When AlB2 [P6/mmm] (-1.5% biaxial strain in the (0001) plane) is calculated with PBEsol, the strain perpendicular to the (0001) plane is -0.006 %.